Calculated properties

| Formula | Symmetry | System | Functional | Result |
|---|---|---|---|---|
| LaDyTi<sub>2</sub>O<sub>5</sub>S<sub>2</sub> | I4mm | gap: HSE06, wavelength: 589, thickness: 500 | r2SCAN with independent particles and HSE06's gap | polarization-dependent absorption edge shift 0.03 eV; α at λ = 589 nm 0.16 per μm; photovoltaic efficiency limit for an absorber thickness of 500 nm 7.4 %; high-frequency dielectric constant ε<sub>∞</sub> in the independent-particle approximation 5.71 |
| AlSbO<sub>4</sub> | Cmmm | gap: G0W0, wavelength: 589, thickness: 500 | r2SCAN with independent particles and G0W0's gap | polarization-dependent absorption edge shift 0.87 eV; α at λ = 589 nm 0.00 per μm; photovoltaic efficiency limit for an absorber thickness of 500 nm 0.0 %; high-frequency dielectric constant ε<sub>∞</sub> in the independent-particle approximation 3.31; Abbe no. 61.7 |
| SmCuO<sub>3</sub> | Pnma | - | r2SCAN+U with independent particles and r2SCAN+U's gap | polarization-dependent absorption edge shift 0.13 eV; high-frequency dielectric constant ε<sub>∞</sub> in the independent-particle approximation 9.71; α at λ = 589 nm 26.50 per μm |
| HgZnSi2As4 | I-4 | gap: own, wavelength: 1064, thickness: 500 | r2SCAN with independent particles and HSEsol's gap | polarization-dependent absorption edge shift 0.05 eV; α at λ = 1064 nm 0.00 per μm; photovoltaic efficiency limit for an absorber thickness of 500 nm 27.5 %; high-frequency dielectric constant ε<sub>∞</sub> in the independent-particle approximation 11.80 |
| KNbO2 | P63/mmc | - | r2SCAN with independent particles and HSE06's gap | polarization-dependent absorption edge shift 0.98 eV; high-frequency dielectric constant ε<sub>∞</sub> in the independent-particle approximation 7.35; photovoltaic efficiency limit for an absorber thickness of 500 nm 13.2 %; α at λ = 589 nm 0.00 per μm |
| CdMnO3 | Pnma | - | r2SCAN+U with independent particles and r2SCAN+U's gap | polarization-dependent absorption edge shift 0.17 eV; high-frequency dielectric constant ε<sub>∞</sub> in the independent-particle approximation 10.91; α at λ = 589 nm 19.01 per μm; photovoltaic efficiency limit for an absorber thickness of 50 nm 11.2 % |
| InS | P6<sub>3</sub>/mmc | - | r2SCAN+rVV10 with independent particles and HSE06's gap | polarization-dependent absorption edge shift 1.41 eV; high-frequency dielectric constant ε<sub>∞</sub> in the independent-particle approximation 6.63; photovoltaic efficiency limit for an absorber thickness of 500 nm 25.1 %; α at λ = 589 nm 2.11 per μm |
| Ag2CdGeTe2Se2 | C2 | - | r2SCAN with independent particles and HSE06's gap | polarization-dependent absorption edge shift 0.24 eV; high-frequency dielectric constant ε<sub>∞</sub> in the independent-particle approximation 9.31; photovoltaic efficiency limit for an absorber thickness of 500 nm 24.6 %; α at λ = 589 nm 17.54 per μm |
| Al<sub>2</sub>Te<sub>3</sub> | Cmc2<sub>1</sub> | gap: HSE06, wavelength: 589, thickness: 500 | r2SCAN with independent particles and HSE06's gap | polarization-dependent absorption edge shift 0.64 eV; α at λ = 589 nm 0.95 per μm; photovoltaic efficiency limit for an absorber thickness of 500 nm 9.8 %; high-frequency dielectric constant ε<sub>∞</sub> in the independent-particle approximation 7.49 |
| V<sub>2</sub>WO<sub>6</sub> | P-31m | - | r2SCAN+U with independent particles and r2SCAN+U's gap | polarization-dependent absorption edge shift 0.24 eV; high-frequency dielectric constant ε<sub>∞</sub> in the independent-particle approximation 9.21; α at λ = 589 nm 19.83 per μm; photovoltaic efficiency limit for an absorber thickness of 30 nm 8.6 % |
| CaYNbVO6 | Pc | gap: own, wavelength: 589, thickness: 30 | r2SCAN+U with independent particles and r2SCAN+U's gap | polarization-dependent absorption edge shift 0.11 eV; α at λ = 589 nm 16.28 per μm; photovoltaic efficiency limit for an absorber thickness of 30 nm 13.8 %; high-frequency dielectric constant ε<sub>∞</sub> in the independent-particle approximation 6.65 |
| Cd2GeAs4 | Pnma | - | r2SCAN+rVV10 with independent particles and HSE06's gap | polarization-dependent absorption edge shift 0.30 eV; high-frequency dielectric constant ε<sub>∞</sub> in the independent-particle approximation 13.22; photovoltaic efficiency limit for an absorber thickness of 500 nm 19.8 %; α at λ = 589 nm 16.46 per μm |